SiO2(101) surface in the α-cristobalite phase with a silanol number of 4.9 OH/nm² (single silanols), etch step (*O)2SiF2 + CHF3(g) → (*O)SiF3 + *OCHF2 (CHF3 breaking the Si-O back bond; once the site has reacted with 1 HF), cell area 1.63 nm²; r²SCAN+rVV10; ZPE correction to E_a (adsorbed state → TS) -0.05 eV; ZPE correction to E_TS (referenced to the separated reactants) -0.03 eV; zero-point energy term in the adsorption energy of the pre-reaction complex 0.02 eV; ZPE(product) − ZPE(separated reactants) 0.05 eV
InGaZnO4 (space group R3m) doped with 3.1×10²¹ cm⁻³ Sn on 25% of the Ga sites, crystalline, Ga and Zn in distinct layers, ordered neutral dopants, lattice constants fixed at pristine r2SCAN values, SOC neglected; HSE06 on r²SCAN geometries (remark: this method missed its lab check); absorption-edge blueshift of the pristine host in the rigid-band approximation (RBA) at equivalent electron doping 2.012 eV; optical effective mass m*_opt from rigidly filling the undoped host's conduction band with as many electrons 0.637 mₑ; unscreened Drude plasma frequency of the pure host with equivalent rigid-band electron doping 2.58 eV
4H-SiC (space group P63mc), interstitial H atom paired with a N substitutional on C, 4H polytype, charge +1, spin 1/2, on the quasi-cubic site of C, about Cs symmetry, nucleus: C with 4 Si at 1.87 to 1.90 Å, 2.32 Å from the atom with the most spin, mean of 2 alike; DFT-HSE06 (remark: this charge is never the stable one); carbon-13 contact hyperfine coupling 17.1 MHz; dipolar part of the ¹³C hyperfine interaction, (A∥ − A_iso)/2 4.76 MHz; site spin magnetisation (Voronoi-cell integration) 0.042 electrons; s-orbital spin population in the atom's PAW sphere 0.003 electrons; local p-channel spin population (PAW-sphere projection) 0.022 electrons
electron-impact cracking of PtBr2(CO) gas to PtBr(CO)⁺ + Br + 2e⁻; B2GP-PLYP-D3(BJ)//ωB97X-D3(BJ) (remark: not checked against measurements); thermodynamic threshold energy at 0 K 11.78 eV